Calculated properties

compound & system & method & remark & energy of the initial state relative to the neutral passivated site alone and H2O in the gas [eV] & energy of the transition state relative to the neutral passivated site alone and H2O in the gas [eV] \\
\hline
near-interface Si dangling bond backed by three O, SiO2 on Si0.5Ge0.5(001) strained to Si & 3.6 Å into the amorphous SiO2 from interface 2, total charge 0, reaction: Si-H + H2O → Si-OH + H2 & r2SCAN meta-GGA & one path at one site in one model; an end point may not be fully relaxed; not checked against measurements & -0.29 & 1.22 \\